First-principles data

1. CaCd2P2 (P-3m1), on the lattice of CaZn2P2: r²SCAN+D3(BJ) calculated smallest direct gap 1.425 eV